Computed values

Formula; Symmetry; Theory; Result
Mn₄Mo₅Ta; P4/mmm; DFT-PBEsol; "transverse wave speed cT in a polycrystalline solid 2.459 km s⁻¹; ΘD (elastic) 344.7 K"
Hf₄In₅Zn; P4/mmm; DFT-PBEsol; V/N 21 A^3/atom